First-principles data

SnPt2Ba (space group P63/mmc); r²SCAN; compression modulus: 71 GPa
Sc5Te4Se4 (space group C2/m); r²SCAN+rVV10; compression modulus: 50 GPa
Ag9Mg5 (space group Cm); r²SCAN; compression modulus: 80 GPa
Ba4As2Br (space group R-3m); r²SCAN+rVV10; compression modulus: 19 GPa
Ca2OTe (space group P4/nmm); r²SCAN; compression modulus: 57 GPa
Sr3SbO (space group Pm-3m); r²SCAN; compression modulus: 49 GPa
FeTi15O32 (space group I-4m2); r²SCAN+U; compression modulus: 190 GPa
Na2FeAlO4 (space group C2221); r²SCAN+U; compression modulus: 77 GPa
Ga5Ni4Co3 (space group P-3m1); r²SCAN; compression modulus: 176 GPa
ScMn3N4 (space group Pm-3m); r²SCAN; compression modulus: 199 GPa
BaSrNiCu2 (space group Cmcm); r²SCAN; compression modulus: 18 GPa
Nb2Ta2Si2C3 (space group P63/mmc); r²SCAN; compression modulus: 232 GPa